Ba8SrB6N12 in Pm-3m; HSE06; calculated band gap with SOC 3.15 eV
Mg2Pd5Zn in Pbam; r2SCAN; V/N 14.9 A^3/atom
F2ORu in Immm, no. 71; r2SCAN+rVV10; in-plane me* 0.33 mₑ; electron effective mass for density of states calculations 6.4 mₑ; effective density of states at the conduction band edge at 300 K 4.1e+20 per cm³; ΔE to next CB (same spin) 0.04 eV; effective mass of holes 0.43 mₑ; in-plane hole effective mass 0.29 mₑ
NbRuRhSn in I-4m2; r2SCAN; unscreened Drude ħω_p 2.73 eV; smallest eigenvalue of the unscreened plasma frequency tensor 2.03 eV; lowest volume plasmon energy Ep 20.92 eV; solar absorptance αs (opaque) 45 %; visible light transmittance of a 10 nm film 14 %; spectral width of the hyperbolic regime 0.00 eV
La4RuZn in F-43m, no. 216; r2SCAN; V/N 28.7 A^3/atom
Au2GaMg3 in Immm, no. 71; r2SCAN; optical reflectivity R at 450 nm 70 %; optical reflectivity R at 550 nm 77 %; optical reflectivity R at 633 nm 79 %; optical reflectivity R at 650 nm 79 %
Mo2O8RbY in P-3m1, no. 164; r2SCAN; per-atom electron population of the occupied O(2p) states 4.8; centroid of the occupied O 2p PDOS (E_VBM = 0) -1.52 eV
CaMg6NiO8 in P4/mmm, no. 123; r2SCAN+U; electron effective mass for density of states calculations 6.2 mₑ; effective density of states at the conduction band edge at 300 K 3.9e+20 per cm³; ΔE to next CB (same spin) 0.49 eV; effective mass of holes 5.4 mₑ; hole DOS mass mdh 9.1 mₑ; valence band effective density of states Nv at 300 K 6.9e+20 per cm³